With HSE, we obtain for RbVOBr3Cl (P1) a theoretical band gap Eg of 2.1 eV.